Simulation summary

formula & system & method & monoclinic angle [degrees] & volume per cation site [Å³] & mean in-plane stress (positive if tensile) [GPa] \\
\hline
monoclinic P21/c Hf$_{0.5}$Zr$_{0.5}$O$_2$ doped with 6.25% Ge on the cation sites & lattice-matched to the polar phase's (001) plane under -2% biaxial strain, own minimum-energy orientation, cation disorder from a single Hf$_{15}$Zr$_{15}$Ge$_2$O$_{64}$ SQS & r2SCAN+rVV10 & 97.5 & 33.67 & -6.5 \\